Simulation summary

BaPd3Sn2 (P6mm) / r2SCAN / calculated energy gap: 0.00 eV
C40H26Br2 (C2) / r²SCAN+rVV10 / formation energy per atom: 0.04 eV per atom
CrRh5Pt2 (I4/mmm) / r2SCAN / reflectivity for light of wavelength 450 nm: 73 % / reflectivity for light of wavelength 550 nm: 75 % / reflectivity for light of wavelength 633 nm: 77 % / reflectivity for light of wavelength 650 nm: 77 %
Zr3TiC2Sb2 (P3m1) / r2SCAN / Fermi-level density of states g(EF) in the presence of SOC: 0.54 per eV per atom
NaTlAu2Te2 (P-3m1) / r²SCAN+rVV10 / total solar absorptance of an opaque surface: 64 % / daylight transmission at 10 nm thickness: 41 % / hyperbolic window width: 0.00 eV / ⟨ε2^inter⟩ (800–2500 nm): 8.6
Sc2Mg3Pt4 (C2/m) / r2SCAN / modulus of rigidity: 46.1 GPa / elastic modulus (E): 123 GPa / transverse contraction ratio: 0.33 / ρ: 10.3 g cm⁻³ / bulk modulus B: 119 GPa / universal elastic anisotropy index: 1.4
La2Au3GaAl4 (P-4m2) / r2SCAN / magnitude of CQ(Ga): 37.0 MHz / highest nuclear quadrupole resonance frequency of gallium: 18.5 MHz
Sr4Ag2Zn (R-3m) / r2SCAN / strontium 4d density of states at the Fermi energy per eV per strontium atom: 0.92 / silver 4d density of states at the Fermi energy per eV per silver atom: 0.032 / zinc 3d density of states at the Fermi energy per eV per zinc atom: 0.006